ZrO2 (P21/c): theory against experiment

Lattice thermal conductivity at 300 K: calculated: Boltzmann equation in PET-MAD, on a structure that the potential relaxed and DFT didn't, by the Boltzmann equation in a learned potential 10.07 W/(m K) | expt.: 7.1 W/(m K) (thermal conductivity, monoclinic, ceramic, 298 K)